Mg on Al's site in a stack of amorphous Al2O3 between Mo(110) electrodes with 6.2 more O per nm², 2.5 Å from the electrode's outer plane at interface 1, at a site bonded to 5 O, 8.9×10¹³ per cm² | LAK (remark: one site in one model; only its sign was checked against measurements) | electron barrier shift (positive for an increase in effective work function): 0.33 eV